DFT results

Formula; Symmetry; Case; Functional; Remark; Result
CH₃Cl; No. 36; -; rVV10; -; calculated direct gap Eg,dir 5.389 eV
Na₂InAlSe₄; No. 82; -; r²SCAN; -; "second-order elastic constant C13 27.08 GPa; second-order elastic constant C33 25.07 GPa; second-order elastic constant C44 17.01 GPa; Poisson's ratio (Voigt–Reuss–Hill average) 0.356; longitudinal wave velocity of the polycrystalline aggregate 3.342 km s⁻¹; transverse elastic wave velocity in the polycrystal 1.582 km s⁻¹"
Ti6CSe2; C2/m; -3.6% biaxial strain in the (001) plane, other dimensions held; SevenNet-l3i5 (machine-learned potential); -; "elastic strain energy 40.39 meV/atom; avg. in-plane stress (+ = tension) -12.55 GPa"
Hf2CoCu3Al2; P3m1; -; GGA-PBEsol; without LO-TO splitting; highest optical phonon frequency at Γ 351 cm-1